Calculated properties

According to r2SCAN+rVV10, Cr3W3Os2S8 (P1) (remark: doubtful: it includes the strain energy of another functional's geometry) has a W3OsS4–Cr3OsS4 mixing energy (P-1 endmembers as reference) of 5.460 meV/atom.